1. BaGeSiS4 in P21/m, interstitial H, in the growth that favours it most: r²SCAN+rVV10 with HSE06 band edges defect formation energy at the valence band maximum (q = +1) -0.24 eV, defect formation energy at the valence band maximum (q = -1) 3.41 eV, defect formation energy at the valence band maximum (q = -3) 10.88 eV
2. Na2CuH3 in Cmce, no. 64, Co substituting for Cu: r²SCAN with HSE06 band edges ZPL energy for electron capture by the +1 charge state 2.31 eV, relaxation energy E_rel (electron capture, initial charge +1) 0.95 eV, emission peak energy for radiative electron capture in charge state +1 1.36 eV, emission bandwidth at 300 K for electron capture by a center of charge +1 0.69 eV
3. Sc6Zr2O (201) surface in C2/m, no. 12, terminated by Zr over Sc2O: DFT (r2SCAN) E_vac − E_F 3.50 eV
4. sanbornite (BaSi2O5), C substituting for O, multiplicity 4, Wyckoff letter c, fractional position 0.34, 0.25, 0.04: r²SCAN with HSE06 band edges (remark: further charges may be stable) number of unpaired electrons in the +2 charge state 0.00, number of unpaired electrons in the 0 charge state 2, number of unpaired electrons in the -1 charge state 1, number of unpaired electrons in the -2 charge state 0.00
5. skutterudite CoAs3 in Im-3, As vacancy, in the growth that favours it most: r²SCAN with HSE06 band edges (remark: further charges may be stable) defect formation energy at the valence band maximum (q = -1) 2.65 eV
6. Mg0.25Ti0.75B2 in P6/mmm, no. 191, configurationally random alloy: DFT (r2SCAN) ΔH_mix 42.8 meV atom⁻¹, regular solution parameter Ω 0.685 eV per shared site, mass density 4.03 g cm⁻³, (V − V_Vegard)/V_Vegard -0.4 %
7. LiTaO3 (010) surface in Pnma, no. 62, terminated by half a layer of Li over O: DFT (r2SCAN) surface formation energy 0.63 J m-2
8. Bi2Se2S in R3m, no. 160, Pb substituting for Bi, Wyckoff position 3a at (0, 0, 0.2), chemical potentials most favourable to the defect: r²SCAN+rVV10 with HSE06 band edges formation energy with the Fermi level at midgap 0.17 eV
9. Ru4Al3B2 in P4/mmm, no. 123, single hafnium impurity atom: DFT (r2SCAN) (remark: it replaces Al; with a chemical potential of -1.45 eV for the replaced atom) enthalpy of solution from the pure element -1.70 eV
10. Ba3Lu4O9 in R32, La on Ba's site, site 3a at 0 0 0: r²SCAN with HSE06 band edges (remark: The perfect crystal gains by a distortion that a defect or a carrier set off in another calculation, so it is probably unstable at 0 K, and these numbers are for the undistorted form) emission FWHM at 300 K for hole capture in charge state 0 0.44 eV
11. Sr3Pd2Ag2Ge4 (010) surface in Immm, no. 71, terminated by Sr3Pd2Ag2Ge4 over Sr3Pd2Ag2Ge4: DFT (r2SCAN) out-of-plane displacement of outer silver atoms (positive away from the slab centre) -0.17 Å, out-of-plane displacement of outer palladium atoms (positive away from the slab centre) -0.23 Å
12. GdTi0.25Cr0.75O3 in Pnma, random alloy: r²SCAN+U ΔH_mix 4.7 meV atom⁻¹, regular solution parameter Ω 0.125 eV per shared site, net spin magnetic moment per atom 0.00 μB/atom, mass density 7.49 g cm⁻³, (V − V_Vegard)/V_Vegard 0.1 %
13. 15R-SiC, Al substituting for C, Wyckoff position 3a at (0, 0, 0.05), chemical potentials most favourable to the defect: r²SCAN with HSE06 band edges formation energy with the Fermi level at midgap 7.30 eV
14. CeY3S6 (001) surface in P21/m, no. 11, terminated by S over YS: DFT (r2SCAN) magnetic moment within the atomic spheres of the uppermost Ce atoms 0.99 Bohr magnetons
15. Mo2Ga2C in P63/mmc, no. 194, single germanium impurity atom: DFT (r2SCAN) (remark: it replaces Ga; with a chemical potential of -0.18 eV for the replaced atom) enthalpy of solution from the pure element -0.11 eV
16. KNaNdTaO5 in P4/nmm, no. 129, vacant K site: r²SCAN with HSE06 band edges (remark: further charges may be stable) ZPL energy for electron capture by the 0 charge state 3.82 eV, relaxation energy E_rel (electron capture, initial charge 0) 1.81 eV, average phonon energy for electron capture in charge state 0 48 meV, lower limit on the Huang–Rhys factor for electron capture by a center of charge 0 37.8, classical barrier height E_b for radiationless electron capture at defect charge 0 0.56 eV, emission peak energy for radiative electron capture in charge state 0 2.01 eV
17. Ni3Ge0.5Sn0.5 in Pm-3m, no. 221, configurationally random alloy: DFT (r2SCAN) mean first-shell distance R for Ni–Ge pairs 2.52 Å, mean first-shell distance R for Ni–Sn pairs 2.59 Å
18. Ag2InAlSe4 in I-4, (101) surface, ending in Ag over Se, from the bulk band edges: hybrid DFT (HSE06) VBM depth below vacuum 6.01 eV
19. Mg6TiO8 in Fm-3m, no. 225, Al substituting for Mg: r²SCAN with HSE06 band edges ZPL (h⁺ capture at q = 0) 4.66 eV, lattice reorganization energy λ (h⁺ capture, initial q = 0) 0.60 eV, mean phonon energy ħω for hole capture at q = 0 79 meV, lower limit on the Huang–Rhys factor for hole capture by a center of charge 0 7.7, crossing-point barrier for nonradiative multiphonon hole capture by the center in charge state 0 6.82 eV, emission maximum assuming radiative hole capture by a center of charge 0 4.06 eV
20. InP in F-43m, no. 216, Mg interstitial migration, zinc-blende, 2+ charge state: hybrid DFT (HSE06) 3D migration energy barrier E_m 1.02 eV
21. hexagonal GdInO3, neutral vacant O site, Wyckoff 4b, x = 1/3, y = 2/3, z = 0.25, under oxygen-rich conditions: DFT (r2SCAN) E_f (unrelaxed) 4.43 eV, change in total magnetic moment 0.0 Bohr magnetons
22. inverse spinel Mg2SnO4 in Imma, no. 74, antisite Mg on the Sn sublattice: r²SCAN with HSE06 band edges (remark: further charges may be stable) ZPL energy for electron capture by the -1 charge state 2.41 eV, relaxation energy E_rel (electron capture, initial charge -1) 0.68 eV, average phonon energy for electron capture in charge state -1 61 meV, lower limit on the Huang–Rhys factor for electron capture by a center of charge -1 11.1, classical barrier height E_b for radiationless electron capture at defect charge -1 1.10 eV, emission peak energy for radiative electron capture in charge state -1 1.73 eV
23. AgBS2 (11-20) surface in R3c, no. 161, terminated by Ag over AgS: DFT (r2SCAN) directionally averaged tensile surface stress -0.1 N/m
24. triclinic WO3, vacant O site, 2i Wyckoff site with reduced coordinates (0.22, 0.03, 1.01): DD-RSH-CAM (remark: further charges may be stable) (2+/1+) level relative to the valence band maximum 3.81 eV, (2+/1+) level's depth below the conduction band minimum 0.04 eV, (1+/0) level relative to the valence band maximum 3.85 eV, (1+/0) level's depth below the conduction band minimum 0.00 eV
25. CrNb4S8 in P63/mmc, no. 194, single calcium impurity atom: DFT (r2SCAN) (remark: it replaces Cr) E_sol at the solubility limit 1.35 eV, solute relaxation volume 19.1 Å³ per solute atom
26. ZrPtZn5 (112) surface in P4/mmm, no. 123, terminated by 2 Zn over ZrPtZn: DFT (r2SCAN) surface formation energy 1.42 J m-2
27. Hf2NbC3 (0001) surface in P-3m1, no. 164, terminated by half a layer of Nb over C: DFT (r2SCAN) out-of-plane displacement of outer niobium atoms (positive away from the slab centre) -0.29 Å
28. CuGaSe1.792S0.208 in I-42d, no. 122, configurationally random alloy: hybrid DFT (HSE06) calculated bandgap 1.42 eV
29. Sr2Mo0.5Ru0.5O4 in Immm, no. 71, configurationally random alloy: r²SCAN+U (remark: One of its two starts of the spins gave no result, and may have been far lower, so its energies are only upper limits) ΔH_mix -5.0 meV atom⁻¹, regular solution parameter Ω -0.139 eV per shared site, net spin magnetic moment per atom 0.16 μB/atom, mass density 5.74 g cm⁻³, (V − V_Vegard)/V_Vegard -0.3 %
30. CaPt2O4 in P42/mmc, no. 131: DFT (r2SCAN) net spin moment μ_S from a spin-orbit calculation 0.00 μB per formula unit
31. AlSiSe3 in P-31m, no. 162, N substituting for Se: r²SCAN+rVV10 with HSE06 band edges number of unpaired electrons in the +1 charge state 0.00, number of unpaired electrons in the 0 charge state 1, number of unpaired electrons in the -1 charge state 0.00
32. cubic ScF3, Zn substituting for Sc: r²SCAN with HSE06 band edges number of unpaired electrons in the +2 charge state 1, number of unpaired electrons in the +1 charge state 0.00, number of unpaired electrons in the 0 charge state 1, number of unpaired electrons in the -1 charge state 0.00